DFT results

Q: What does r2SCAN+rVV10 give for Na on Ge's site in Ge4SeS3 (P-1) (an ordered alloy, on the 2i site with 3 S neighbours at a mean 2.44 Å)?
A: The nearest-neighbour Na–S distance, charge state -1 is 2.74 Å and the displacement of Na from the lattice site in charge state -1 is 0.27 Å.